Calculated properties

- Co₃CuAl₄ [P4/mmm, No. 123]: SevenNet-0 (machine-learned potential) lowest optical phonon at the zone centre (negative if imaginary) 86.17 cm⁻¹